Computed values

We ran r2SCAN with HSE06 band edges on a F(i) center in normal spinel magnesium aluminium oxide (remark: a lower state may be missing; a further charge may be stable) and found that its most positive thermodynamically stable charge state is 1 e and its lower end of the stable charge-state range is -1 e. We ran HSE06 (partly with r2SCAN force constants) + T-matrix and Boltzmann transport on a N(i) center in cubic C (carbon) [#227] (+1 charge state, 1 × 10²⁰ defects per cm³, excluding phonon scattering by free carriers) (remark: the same calculation in r2SCAN missed its lab check on dopants that give free carriers; from a small supercell, whose images affect the defect strongly) and found that its phononic thermal conductivity kph at 200 K is 1000 W/(m K), its phononic thermal conductivity kph at 400 K is 497 W/(m K) and its phononic thermal conductivity kph at 600 K is 432 W/(m K). When the SiH2SiH2/HfSi(210) adsorption system (Si-terminated surface, crystal axes chosen so that b < c < a) is calculated with optB88-vdW//rev-vdW-DF2 (remark: the same calculation in rev-vdW-DF2 missed its lab check), the formation energy with SiH4(g) and H2(g) as reference states is -1.48 eV. We ran BEEF-vdW on rescaled rev-vdW-DF2 geometries on Ta in place of one Co atom 0.7 Å below the Si-terminated CoSi2(111) surface (remark: the same calculation in rev-vdW-DF2 missed its lab check on pure metals; the thin clean slab is slightly more stable with its upper planes slid) and found that its substitution energy ΔE_sub (Ta source: solid Ta, Co sink: bulk ferromagnetic Co) is 1.46 eV and its energy change on moving the impurity to this site from an equivalent site 3.8 Å below the surface is -0.74 eV.